Calculated properties

Crystal; Symmetry; Theory; Refractive index at long wavelengths; Electronic permittivity; Refractive index at 589 nm; Birefringence at long wavelengths; Birefringence at 589 nm; Abbe number
BiCdS2Cl; Pnma, #62; r²SCAN shifted to the HSE06 gap; 2.69; 7.25; 2.93; 0.221; 0.317; 8.7
TlGaUCl6; P-31c; r²SCAN+U shifted to the HSE06 gap; 1.81; 3.26; 1.85; 0.054; 0.063; 23